First-principles data

bare molybdenum(110) versus amorphous Ta2O5, OH coverage 4.7 nm⁻², initial uptake of bis(ethylbenzene)molybdenum with no inhibitor, precursor supplied at 10 Pa by transition-state theory on optB88-vdW//r²SCAN+rVV10 (no better than guessing on published processes) (remark: r2SCAN+rVV10 missed its lab check on sticking probabilities; first steps on ideal surfaces, not a film's selectivity; one patch of a glass that a learned potential made; the limits are for a further step that takes 1 s or no time; the slab has a lower form; this approach missed its lab check on selectivity; uptake on Mo(110) may be too high; uptake on Ta2O5 may be too low) -> lower limit of log_10[R_uptake(Mo(110))/R_uptake(Ta2O5)] at 150 °C 0.0, lower limit of log_10[R_uptake(Mo(110))/R_uptake(Ta2O5)] at 250 °C 2.8, lower limit of log_10[R_uptake(Mo(110))/R_uptake(Ta2O5)] at 350 °C 3.3, maximum log10 ratio of uptake rates, Mo(110) over Ta2O5, at 150 °C (upper bound) 7.4, maximum log10 ratio of uptake rates, Mo(110) over Ta2O5, at 250 °C (upper bound) 9.7, maximum log10 ratio of uptake rates, Mo(110) over Ta2O5, at 350 °C (upper bound) 11.2